First-principles data

KPSr (space group Pnma, no. 62) by DFT (r2SCAN) → dimensionless Fröhlich parameter α (electrons) 1.14, large-polaron binding energy E_p (electrons) 32.5 meV, hole Fröhlich coupling constant α 2.81, binding energy of the large hole polaron 82.4 meV, mean LO-phonon energy E_LO 28 meV, ε_∞ (polaron model input) 5.33
NaCl-type BrK by vdW-DF-cx → ρ 2.75 g/cm3, energy above the lowest-energy combination of other phases -278 meV per atom; vs experiment: density = 2.75 g/cm³ (NaCl type, 293 K, X-ray)
CaAgSb (space group Pnma) by DFT (r2SCAN) → r2SCAN full-QHA average linear CTE at 300 K 21.9 10⁻⁶/K, degree of cancellation of the positive CTE contribution by negative thermal expansion (NTE) modes at T = 300 K, calculated with r2SCAN 0.0 %
InLiMg2Te3 (space group P3m1, no. 156) by r2SCAN+rVV10 → atomic volume 31.2 Å³/atom
O2Te (space group P2_1/c, no. 14) by r2SCAN+rVV10 → frequency of the lowest-lying optical mode 33 cm⁻¹, highest zone-centre vibrational frequency including the LO shift 785 cm⁻¹, total bandwidth of hyperbolic dispersion 417 cm⁻¹
AsNaNi (space group P4/nmm, no. 129) by DFT (PBEsol) → heat of formation -0.36 eV/atom
BaCuSe3Y (space group Cmcm, no. 63) by DFT (r2SCAN) → electronic contribution to the dielectric constant from r2SCAN 6.77
Hf3Cd2B4 (space group P-3m1) by r2SCAN+rVV10 → heat of formation -0.74 eV/atom